Simulation summary

HSE06 gives the (010) surface of CsRbPb2Bi2 (space group Imm2) (7.0 Å film) a calculated band gap of 1.2 eV.
r²SCAN predicts that monoclinic ordered Cd2Zr0.25Ti0.75O4 (space group No. 3) has a formation energy of -2.2 eV/atom.
GGA-PBEsol predicts that the (100) facet of tetragonal LaRhGa3 intermetallic (space group No. 107) (4.3 Å thick layer) has a density of states within about 0.2 eV of the Fermi level of 1.115 states/eV per atom.
PBEsol+DMFT predicts that tetragonal titanium niobium selenide TiNbSe (space group No. 129) has a largest lasting moment of a d shell in the paramagnet of 0.080 μB, a largest instantaneous moment of a d shell of 1.736 μB and a mass enhancement of the quasiparticles of 1.142.
PBEsol+DMFT gives tetragonal iron ruthenium silver oxide FeRuAg2O8 (space group No. 82) a largest lasting moment of a d shell in the paramagnet of 1.074 μB and a largest instantaneous moment of a d shell of 1.996 μB.
vdW-DF2 gives the (111) facet of cubic barium osmium hydride Ba2OsH6 (space group No. 225) (18.4 Å thick layer) a surface energy of 0.5 J/m2.
HSE06 predicts that the (010) facet of monoclinic Sr2Au3Ag intermetallic (space group No. 8) (4.7 Å thick layer) has a calculated band gap of 0.0 eV.
HSE06+D3(BJ) predicts that 1T-PtS2 (space group No. 164) has a bulk modulus of 66 GPa.
r²SCAN predicts that a substitutional germanium impurity at the carbon site in cubic manganese tin carbide Mn3SnC (space group No. 221) (1/8 substitution) (remark: doubtful) has a net spin moment of the cell of 88.01 μB.
BEEF-vdW gives a sheet of rhombohedral vanadium tin sulfide VSn2S6 (space group No. 148) (1L nanosheet) a formation energy of -0.5 eV/atom.
HISS gives the (101) facet of tetragonal vanadium sulfide V5S4 (space group No. 87) (8.8 Å thick layer) a work function of 3.7 eV.
PET-OMat-S (machine-learned potential) gives tetragonal Hg2Mo2NiIr3 intermetallic (space group No. 107) a volume of 16 Å³/atom.
PET-MAD-S 1.6 (machine-learned potential) predicts that orthorhombic CuSbSe (space group No. 31) has a bulk modulus of 68 GPa.
r²SCAN gives Nb6VPt (space group I4/mmm) a lattice constant a of 4.596 Å and a lattice constant c of 12.92 Å.
HSE06 predicts that a substitutional aluminum impurity at the palladium site in L12 SnPd3 (space group No. 221) (1/24 substitution) has a calculated gap between filled and empty levels of 0.000 eV.
CHGNet 0.3.0 (machine-learned potential) gives the (10-10) surface of ZrTiMn4 (space group P-3m1) (12.4 Å film) a surface energy of 1.8 J/m2.
HSE06 gives the (11-20) facet of rhombohedral magnesium tin telluride MgSn4Te5 (space group No. 166) (6.6 Å thick layer) a calculated smallest direct gap of 0.332 eV.
r²SCAN+rVV10 predicts that the (110) facet of tetragonal VNiGa intermetallic (space group No. 107) (15.1 Å thick layer) has a work function of 4.6 eV.
GAM predicts that a substitutional gold impurity at the ruthenium site in tetragonal scandium ruthenium silver carbide Sc2RuAgC (space group No. 123) (1/6 substitution) (remark: doubtful: it includes the strain energy of another functional's geometry) has a substitution energy of 0.8 eV.
r²SCAN gives the (110) surface of TaCo2Al (space group Fm-3m) (4.2 Å film) a magnetic moment of 0.4 μB/atom.
r²SCAN+SOC gives a neutral platinum-on-zirconium antisite defect (15-fold site) in orthorhombic Zr5Rh2Pt intermetallic (space group No. 69) (32-atom supercell, referenced to the pure elements) (remark: doubtful: it includes the strain energy of another functional's geometry) a formation energy of -0.9 eV.
r²SCAN+SOC predicts that the (001) facet of orthorhombic ScIrAl2 intermetallic (space group No. 63) (14.0 Å thick layer) has a density of states within about 0.2 eV of the Fermi level of 0.508 states/eV per atom.
PET-MAD-S 1.6 (machine-learned potential) gives a substitutional palladium impurity at the copper site (next to 4 Cu, 2 Fe and 8 Hf) in orthorhombic Hf4FeCu3 intermetallic (space group No. 47) (1/12 substitution) a substitution energy of -0.8 eV.
GGA-PBEsol gives the (10-10) facet of 2H-AlCuO2 (9.9 Å thick layer) an electron affinity of 3.4 eV.